Computed values

Compound; Space group; System; Functional; Remark; Result
Rh2NiCu; Cm; +0.75% uniaxial strain along [100]; PET-OMat-S (machine-learned potential); -; "E_strain 0.343 meV atom⁻¹; σ (uniaxial, tension positive) 1.147 GPa"
SnGe7; Cm; +6.75% shear deformation between [010] and [100]; PET-OMat-S (machine-learned potential); -; "E_strain 10.51 meV atom⁻¹; shear stress τ 1.960 GPa"
HfTiNbN3; P3m1; biaxially strained by -2.4% in the (0001) plane, cell otherwise fixed; PET-MAD-S 1.6 (machine-learned potential); -; "E_strain 20.47 meV atom⁻¹; ⟨σ∥⟩ (tension positive) -13.74 GPa"
Ta4WTi2C7; Cm; -2.4% biaxial strain in the (001) plane, other dimensions held; GGA-PBE; -; "E_strain 30.75 meV atom⁻¹; ⟨σ∥⟩ (tension positive) -19.86 GPa"
RuW2NbO8; Cmmm; +4.5% strain along [001], no Poisson relaxation; PET-OMAD-S (machine-learned potential); -; "E_strain 24.63 meV atom⁻¹; σ (uniaxial, tension positive) 14.97 GPa"
PdAuAgIn; F-43m; (111) in-plane biaxial strain of -1.5%; MACE-MPA-0 (machine-learned potential); -; "E_strain 4.697 meV atom⁻¹; ⟨σ∥⟩ (tension positive) -2.806 GPa"
w-aluminum nitride; -; under uniaxial strain of -1.2% in the [0001] direction; MEAM (force field); -; "E_strain 1.116 meV atom⁻¹; σ (uniaxial, tension positive) -2.782 GPa"
In2GaP3; Imm2; +4.5% shear deformation between [010] and [001]; MACE-MPA-0 (machine-learned potential); -; "E_strain 6.862 meV atom⁻¹; shear stress τ 1.976 GPa"
SmLaRh2Pt2; Imm2; (001) in-plane biaxial strain of -1.5%; MACE-MPA-0 (machine-learned potential); -; "E_strain 4.319 meV atom⁻¹; ⟨σ∥⟩ (tension positive) -2.451 GPa"
AlSc4N5; R-3m; (0001) in-plane biaxial strain of -1%; PET-OMat-S (machine-learned potential); -; "E_strain 3.288 meV atom⁻¹; ⟨σ∥⟩ (tension positive) -4.907 GPa"
InAlGa3Sb5; Pm; under uniaxial strain of +3% in the [001] direction; CHGNet 0.3.0 (machine-learned potential); -; "E_strain 1.262 meV atom⁻¹; σ (uniaxial, tension positive) 0.520 GPa"
HfNi12Ga3; P4/mmm; (001) in-plane biaxial strain of +1%; PET-OMat-S (machine-learned potential); -; "E_strain 1.402 meV atom⁻¹; ⟨σ∥⟩ (tension positive) 1.858 GPa"
Ti2CoCu; P4/mmm; +2.25% shear deformation between [100] and [001]; PET-OMat-S (machine-learned potential); -; "E_strain 0.854 meV atom⁻¹; shear stress τ 0.885 GPa"
KLaSn2O6; Amm2; (010) in-plane biaxial strain of -1%; PET-OMat-S (machine-learned potential); -; "E_strain 2.504 meV atom⁻¹; ⟨σ∥⟩ (tension positive) -2.921 GPa"
Sn2GeSi; R3m; (0001) in-plane biaxial strain of +2.4%; GGA-PBE; -; "E_strain 10.89 meV atom⁻¹; ⟨σ∥⟩ (tension positive) 2.425 GPa"
ZrMoCN; P3m1; under uniaxial strain of -3% in the [0001] direction; DFT-LDA; doubtful; E_strain 9.993 meV atom⁻¹
InGaNAs; R3m; +1.5% shear strain between [0001] and [1-100]; GGA-PBE; -; "E_strain 0.418 meV atom⁻¹; shear stress τ 0.462 GPa"
MgZnO2; R-3m; +0.75% biaxial strain in the (0001) plane; PET-OMat-S (machine-learned potential); -; "E_strain 1.149 meV atom⁻¹; ⟨σ∥⟩ (tension positive) 2.446 GPa"
RbO3Cl; R3m; under uniaxial strain of +0.8% in the [1-100] direction; GGA-PBE; -; "E_strain 0.086 meV atom⁻¹; σ (uniaxial, tension positive) 0.151 GPa"
h-boron nitride; P6_3/mmc; under uniaxial strain of -1.5% in the [0001] direction; DFT-LDA; -; "E_strain 0.284 meV atom⁻¹; σ (uniaxial, tension positive) -0.785 GPa"
Mn5Fe5B4Si2; Cm; -3% biaxial strain in the (001) plane, other dimensions held; PET-OMat-S (machine-learned potential); -; "E_strain 25.98 meV atom⁻¹; ⟨σ∥⟩ (tension positive) -14.89 GPa"
Pb3HgMgTe5; R3m; +1.6% uniaxial strain along [0001]; GGA-PBE; -; "E_strain 1.004 meV atom⁻¹; σ (uniaxial, tension positive) 0.632 GPa"
zincblende indium(III) phosphide; F-43m; under uniaxial strain of -3% in the [110] direction; GFN1-xTB (tight binding); -; "E_strain 5.518 meV atom⁻¹; σ (uniaxial, tension positive) -2.225 GPa"
Cd4S3Se; Pmm2; biaxially strained by +1.6% in the (001) plane, cell otherwise fixed; GGA-PBEsol; -; "E_strain 4.260 meV atom⁻¹; ⟨σ∥⟩ (tension positive) 1.881 GPa"
Ge2SiN4; P2_1/m; biaxially strained by -2.4% in the (010) plane, cell otherwise fixed; GGA-PBE; doubtful; E_strain 23.17 meV atom⁻¹
cubic perovskite barium titanium oxide; -; under uniaxial strain of -0.5% in the [110] direction; rigid-ion Morse (force field); -; "E_strain 0.235 meV atom⁻¹; σ (uniaxial, tension positive) -1.177 GPa"
Ti2Nb3N5; C2/m; +2% strain along [100], no Poisson relaxation; PET-MAD-S 1.6 (machine-learned potential); -; "E_strain 4.942 meV atom⁻¹; σ (uniaxial, tension positive) 7.546 GPa"
Co3Ni3P2As4; Cm; biaxially strained by +1.6% in the (010) plane, cell otherwise fixed; MACE-MPA-0 (machine-learned potential); -; "E_strain 6.376 meV atom⁻¹; ⟨σ∥⟩ (tension positive) 4.536 GPa"
Au2Pb; Fd-3m; (110) in-plane biaxial strain of +1.2%; DFT-LDA; -; "E_strain 2.886 meV atom⁻¹; ⟨σ∥⟩ (tension positive) 1.878 GPa"
K4CdP2; R-3m; under uniaxial strain of +2% in the [0001] direction; MACE-MPA-0 (machine-learned potential); -; "E_strain 1.734 meV atom⁻¹; σ (uniaxial, tension positive) 0.755 GPa"
MgZnSiO4; Imma; under uniaxial strain of -1.2% in the [010] direction; rigid-ion Morse (force field); -; "E_strain 1.174 meV atom⁻¹; σ (uniaxial, tension positive) -3.319 GPa"
sodium niobium oxide; Pna2_1; (001) in-plane biaxial strain of +1.5%; PET-OMat-S+D3(BJ) (machine-learned potential); -; "E_strain 2.924 meV atom⁻¹; ⟨σ∥⟩ (tension positive) 2.204 GPa"